First-principles data

SnZnBeGeP4 [Ama2]; hybrid DFT (HSE06); formation enthalpy -0.23 eV atom⁻¹
bismuth indium nitride Bi6In2N [Fm-3m]; DFT-PBEsol; formation enthalpy 0.31 eV atom⁻¹
CsCl-type RuV; DFT-PBEsol; formation enthalpy -0.22 eV atom⁻¹
PbPdS2Te [C2/m]; OFR2 (remark: doubtful: it includes the strain energy of another functional's geometry); formation enthalpy -0.34 eV atom⁻¹
Ta2MoSiC4 [P3m1]; RPA@r2SCAN; formation enthalpy 0.16 eV atom⁻¹
intermetallic K2Ga3 [I4/mmm]; DFT-PBEsol; formation enthalpy -0.16 eV atom⁻¹
intermetallic RhCu [I41/amd]; optPBE-vdW; formation enthalpy 0.07 eV atom⁻¹
intermetallic Pt8Cd [I4/mmm]; DFT-PBEsol; formation enthalpy -0.08 eV atom⁻¹
tungsten titanium molybdenum sulfide W2TiMoS8 [Pmm2]; r2SCAN+rVV10; formation enthalpy -1.07 eV atom⁻¹
calcium manganese sulfide Ca2MnS3 [P-3m1]; hybrid DFT (HSE06) (remark: not the ground state; doubtful: it includes the strain energy of another functional's geometry); formation enthalpy -1.88 eV atom⁻¹
intermetallic Hf2ZrScNb4 [Cm]; DFT-PBEsol; formation enthalpy 0.10 eV atom⁻¹
AlCa2BaO4F [I4/mcm]; SevenNet-0 (machine-learned potential); formation enthalpy -3.13 eV atom⁻¹
Ru2Co4PtGeSi4 [I4mm]; MACE-MPA-0 (machine-learned potential); formation enthalpy -0.40 eV atom⁻¹
intermetallic Ca2Ni4AgSn3 [P-4m2]; PET-OMat-S (machine-learned potential); formation enthalpy -0.32 eV atom⁻¹
rhodium copper fluoride RhCuF6 [Cm]; DFT (LDA) (remark: doubtful: it includes the strain energy of another functional's geometry); formation enthalpy -1.74 eV atom⁻¹
C27H20OS2 [P-1]; DFT (r2SCAN) (remark: doubtful: it includes the strain energy of another functional's geometry); formation enthalpy -0.06 eV atom⁻¹